Computed values

[DFT (r2SCAN)] K4Pd2S3O3 in #8 (remark: doubtful): hole mass (harmonic mean over directions) = 3.181 m_e
[TASK] Sr2H4SeS3 in #8 (remark: doubtful): hole mass (harmonic mean over directions) = 1.133 m_e
[DFT (r2SCAN)] In2Ga3As5 in #44: hole mass (harmonic mean over directions) = 0.078 m_e
[DFT (PBEsol)] NaLi2Au3C6 in R32: hole mass (harmonic mean over directions) = 1.153 m_e, shear modulus (Hill average) = 20.36 GPa, Young's modulus (Hill average) = 52.07 GPa, highest zone-centre vibration of the computed cell = 1992 cm⁻¹, energy of mixing from LiAuC2 and NaAuC2 in the P-6m2 structure = 1.236 meV/atom, Poisson's ratio (Hill average) = 0.279
[GAM] Pb2AlTaO6 in #225: hole mass (harmonic mean over directions) = 0.503 m_e, shear modulus (Hill average) = 78.67 GPa, Young's modulus (Hill average) = 203.1 GPa, elastic constant C11 = 226.3 GPa, elastic constant C12 = 129.4 GPa
[MGGAC] Y3BiS4Se2 in Pm (remark: doubtful): hole mass (harmonic mean over directions) = 1.991 m_e
[rev-vdW-DF2] BaIn2Se4 in #97: hole mass (harmonic mean over directions) = 0.920 m_e
[vdW-DF-cx] SrYCuSe3 in #63: hole mass (harmonic mean over directions) = 0.484 m_e